First-principles data

Al7Cu2Ni3Pt2 in Amm2, orthorhombic
functional: GGA-PBEsol
formation energy: -0.63 eV/atom

Pb3CdZr5 in P6_3/mcm, hexagonal
functional: DFT-LDA
remark: doubtful: it includes the strain energy of another functional's geometry
formation energy: -0.35 eV/atom

InPtCuCe2 in Pmc2_1, orthorhombic
functional: GGA-PBEsol
formation energy: -0.59 eV/atom

CuMgP in P6_3mc, hexagonal
functional: r²SCAN+rVV10
formation energy: -0.46 eV/atom